compound	space group	case	functional	remark	result
Hf3N2O3	Cm	-	HSE06	-	theoretical largest eigenvalue gap in the neighborhood of the Fermi level 4.424 eV; theoretical electronic gap between occupied and empty levels 4.424 eV
ZnCu2GeTe4	I-4	substitutional cobalt on the germanium site (Co_Ge), 1 out of 4	r2SCAN	doubtful: the moment doesn't fit the electron count, so bands are partly filled on this k-mesh	total spin moment per cell 1.728 μB; highest spin moment of any atom 2.112 μB
Al7AgCa2	P-4m2	substitutional cadmium on the silver site (Cd_Ag), 1 out of 4	SOGGA	-	N(E) within ~0.4 eV of EF 0.264 states/eV per atom
AlNiHf4(101) surface	P4/mcc	film 8.1 angstroms in thickness	SOGGA	doubtful: it includes the strain energy of another functional's geometry	surface energy per unit area 2.09 J/m2
OsRbCsO4(100) surface	I-4	film 16.6 angstroms in thickness	HSE06	-	surface energy per unit area 0.15 J/m2
Co2Ru10MoTa3	I4/mmm	-	PBEsol	-	N(E) within ~0.4 eV of EF 1.055 states/eV per atom; mixing energy relative to Ta2Ru5Co and Mo2Ru5Co in the P4/mmm structure -3.018 meV per atom
TiScO(110) surface	P4/nmm	film 4.4 angstroms in thickness	PBEsol	-	WF 3.21 eV
Ta2Ru3Co3	Pmm2	Ni substituting for Co (site 1 of 2), 1 in 12	r2SCAN	-	N(E) within ~0.4 eV of EF 1.017 states/eV per atom